First-principles data

[r2SCAN+rVV10] wurtzite-structure AlN with 16.7% of its cation sites occupied by B, zero stress, one Al40B8N48 special quasirandom structure (SQS): piezoelectrically stiffened longitudinal sound velocity along the c axis = 11.23 km s⁻¹
[r2SCAN+rVV10] wz-AlN with Sc on 41.7% of all cation sites, ordered into alternate cation layers along c, Al28Sc20N48 cell at its equilibrium lattice parameters: piezoelectrically stiffened longitudinal sound velocity along the c axis = 8.69 km s⁻¹
[PBEsol] wurtzite AlN with Sb on 4.17% of the cation sites, stress-free, one quasi-random Al46Sb2N48 cell: piezoelectrically stiffened longitudinal sound velocity along the c axis = 10.02 km s⁻¹
[r2SCAN+rVV10] (Li, P)-codoped w-GaN with Li on 12.5% and P on 12.5% of cation sites, zero stress, one Ga36Li6P6N48 special quasirandom structure (SQS) (remark: not checked against measurements): piezoelectrically stiffened longitudinal sound velocity along the c axis = 7.59 km s⁻¹
[r2SCAN] wurtzite ZnO with Mg on 75% of the cation sites, stress-free, one quasi-random Mg36Zn12O48 cell (remark: not checked against measurements): piezoelectrically stiffened longitudinal sound velocity along the c axis = 7.52 km s⁻¹
[r2SCAN+rVV10] wurtzite-structure GaN with 8.33% of its cation sites occupied by Lu, (0001) epitaxial film, +1% biaxial strain, alloy modeled by one Ga44Lu4N48 SQS (remark: not checked against measurements): piezoelectrically stiffened longitudinal sound velocity along the c axis = 7.21 km s⁻¹
[LDA] (Zn, Si)-codoped w-AlN with Zn on 8.33% and Si on 8.33% of cation sites, (0001) epitaxial film, +3% biaxial strain, alloy modeled by one Al40Zn4Si4N48 SQS (remark: not checked against measurements): piezoelectrically stiffened longitudinal sound velocity along the c axis = 9.78 km s⁻¹
[LDA] (Zn, Hf)-codoped w-AlN with Zn on 16.7% and Hf on 16.7% of cation sites, (0001) epitaxial film, +1% biaxial strain, alloy modeled by one Al32Zn8Hf8N48 SQS (remark: not checked against measurements): piezoelectrically stiffened longitudinal sound velocity along the c axis = 7.27 km s⁻¹
[r2SCAN+rVV10] wurtzite GaN with Sb on 16.7% of the cation sites, stress-free, one quasi-random Ga40Sb8N48 cell (remark: not checked against measurements; the gap is narrow, which makes responses unsure): piezoelectrically stiffened longitudinal sound velocity along the c axis = 7.00 km s⁻¹
[r2SCAN] wurtzite-structure Al0.75Sc0.25N with 8.33% of its cation sites occupied by Ga, (0001) epitaxial film, +2% biaxial strain, alloy modeled by one Al32Sc12Ga4N48 SQS (remark: not checked against measurements): piezoelectrically stiffened longitudinal sound velocity along the c axis = 8.75 km s⁻¹
[r2SCAN] wurtzite-structure GaN with 33.3% of its cation sites occupied by La, zero stress, one Ga32La16N48 special quasirandom structure (SQS) (remark: not checked against measurements): piezoelectrically stiffened longitudinal sound velocity along the c axis = 5.86 km s⁻¹
[LDA] (Ga, La)-codoped w-AlN with Ga on 12.5% and La on 12.5% of cation sites, zero stress, one Al36Ga6La6N48 special quasirandom structure (SQS): piezoelectrically stiffened longitudinal sound velocity along the c axis = 8.55 km s⁻¹
[PBEsol] wurtzite-structure GaN with 16.7% of its cation sites occupied by Y, (0001) epitaxial film, -3% biaxial strain, alloy modeled by one Ga40Y8N48 SQS (remark: not checked against measurements): piezoelectrically stiffened longitudinal sound velocity along the c axis = 7.33 km s⁻¹
[r2SCAN+rVV10] (Zn, Si)-codoped w-GaN with Zn on 16.7% and Si on 16.7% of cation sites, (0001) epitaxial film, +2% biaxial strain, alloy modeled by one Ga32Zn8Si8N48 SQS (remark: not checked against measurements): piezoelectrically stiffened longitudinal sound velocity along the c axis = 8.09 km s⁻¹
[r2SCAN] wurtzite Al0.75Sc0.25N with substitutional Ca on 6.25% of cations, charge-compensated by N vacancies on 2.08% of the N sublattice, zero stress, one Al33Sc12Ca3N47 special quasirandom structure (SQS): piezoelectrically stiffened longitudinal sound velocity along the c axis = 8.71 km s⁻¹
[LDA] Y-doped wurtzite AlN with Y on 16.7% of cation sites, filling adjacent (0001) planes one after another, Al40Y8N48 cell at its equilibrium lattice parameters: piezoelectrically stiffened longitudinal sound velocity along the c axis = 9.26 km s⁻¹
[r2SCAN] wurtzite-structure Al0.67Sc0.33N with 16.7% of its cation sites occupied by Y, zero stress, one Al24Sc16Y8N48 special quasirandom structure (SQS): piezoelectrically stiffened longitudinal sound velocity along the c axis = 7.77 km s⁻¹
[PBEsol] (Mg, Zr)-codoped w-AlN with Mg on 8.33% and Zr on 8.33% of cation sites, zero stress, one Al40Mg4Zr4N48 special quasirandom structure (SQS): piezoelectrically stiffened longitudinal sound velocity along the c axis = 9.51 km s⁻¹
[r2SCAN+rVV10] wurtzite Al0.75Sc0.25N with 2.08% Zn on the cation sublattice and 2.08% O on the anion sublattice, zero stress, one Al35Sc12ZnN47O special quasirandom structure (SQS): piezoelectrically stiffened longitudinal sound velocity along the c axis = 9.30 km s⁻¹
[r2SCAN+rVV10] (Zn, Ge)-codoped w-GaN with Zn on 8.33% and Ge on 8.33% of cation sites, zero stress, one Ga40Zn4Ge4N48 special quasirandom structure (SQS) (remark: not checked against measurements): piezoelectrically stiffened longitudinal sound velocity along the c axis = 8.02 km s⁻¹
[PBEsol] wurtzite-structure Al0.67Sc0.33N with 8.33% of its cation sites occupied by Ga, (0001) epitaxial film, -1% biaxial strain, alloy modeled by one Al28Sc16Ga4N48 SQS (remark: not checked against measurements): piezoelectrically stiffened longitudinal sound velocity along the c axis = 8.41 km s⁻¹
[HSE06] wurtzite-structure Al0.75Sc0.25N with 8.33% of its cation sites occupied by In, zero stress, one Al32Sc12In4N48 special quasirandom structure (SQS): piezoelectrically stiffened longitudinal sound velocity along the c axis = 8.77 km s⁻¹
[r2SCAN] wurtzite Al0.67Sc0.33N with B on 8.33% of the cation sites, (0001) film at +3% biaxial strain, one quasi-random Al28Sc16B4N48 cell (remark: not checked against measurements): piezoelectrically stiffened longitudinal sound velocity along the c axis = 7.98 km s⁻¹
[HSE06] wurtzite-structure Al0.83Sc0.17N with 4.17% of its cation sites occupied by In, zero stress, one Al38Sc8In2N48 special quasirandom structure (SQS): piezoelectrically stiffened longitudinal sound velocity along the c axis = 9.55 km s⁻¹
[HSE06] wurtzite-structure GaN with 25% of its cation sites occupied by B, zero stress, one Ga36B12N48 special quasirandom structure (SQS) (remark: not checked against measurements): piezoelectrically stiffened longitudinal sound velocity along the c axis = 8.54 km s⁻¹
[r2SCAN] wurtzite-structure GaN with 8.33% of its cation sites occupied by Gd, zero stress, one Ga44Gd4N48 special quasirandom structure (SQS) (remark: not checked against measurements): piezoelectrically stiffened longitudinal sound velocity along the c axis = 7.33 km s⁻¹
[LDA] (Zn, Zr)-codoped w-GaN with Zn on 8.33% and Zr on 8.33% of cation sites, zero stress, one Ga40Zn4Zr4N48 special quasirandom structure (SQS) (remark: not checked against measurements): piezoelectrically stiffened longitudinal sound velocity along the c axis = 7.53 km s⁻¹
[r2SCAN] wurtzite-structure GaN with 33.3% of its cation sites occupied by La, (0001) epitaxial film, +2% biaxial strain, alloy modeled by one Ga32La16N48 SQS (remark: not checked against measurements): piezoelectrically stiffened longitudinal sound velocity along the c axis = 5.58 km s⁻¹
[LDA] wurtzite AlN with O on 6.25% of the anion sites and compensating vacancies on 2.08% of the cation sites, (0001) film at -2% biaxial strain, Al47N45O3 cell (remark: not checked against measurements): piezoelectrically stiffened longitudinal sound velocity along the c axis = 11.23 km s⁻¹
[LDA] wurtzite AlN with Y on 50% of the cation sites, stress-free, one quasi-random Al24Y24N48 cell: piezoelectrically stiffened longitudinal sound velocity along the c axis = 7.06 km s⁻¹
[r2SCAN+rVV10] (Ca, Ti)-codoped w-Al0.67Sc0.33N with Ca on 4.17% and Ti on 4.17% of cation sites, zero stress, one Al28Sc16Ti2Ca2N48 special quasirandom structure (SQS): piezoelectrically stiffened longitudinal sound velocity along the c axis = 8.51 km s⁻¹
[r2SCAN] wurtzite AlN with Gd on 16.7% of the cation sites, (0001) film at +1% biaxial strain, one quasi-random Al40Gd8N48 cell (remark: not checked against measurements): piezoelectrically stiffened longitudinal sound velocity along the c axis = 8.40 km s⁻¹